compound  system  theory  remark  shortest H–Rh interatomic distance involving the solute [Å]  Bader charge of the H solute [e]  H solute Voronoi volume [Å³]
H at the coincidence boundary between Rh (111) and TiN (001)  ground-state solute site, one solute per 1.00 nm² of interface, lattice-matched at 16:11 surface cells with a 4.3° twist, TiN strained by 2.4% and -0.8%  r2SCAN  an idealized interface, with no sites tried inside the TiN  1.89  -0.12  8.0